DFT results

Within r2SCAN+rVV10//rev-vdW-DF2, chain-C6 adsorbed on Mo(321) (chain-C6: a chain of bare carbon atoms) (remark: the same calculation in rev-vdW-DF2 missed its lab check) is found to have a reaction energy of formation from gaseous CH₄ and gaseous H₂ of 7.43 eV. Within DFT-HSE06, molecular O₂ at an interstitial site in a-InGaZnO₄ with a reduced density of 5.24 g/cm³ (adjacent to a void, where the charge 0 state is a triplet O₂ molecule with no metal bound to either O, Fermi energy at the conduction band edge, relative to gaseous O₂) (remark: a learned potential made the glass; not checked against measurements, and a related check on crystals missed; without dispersion; one site in one model) is found to have an energy required to form the defect in charge state 0 of 0.06 eV.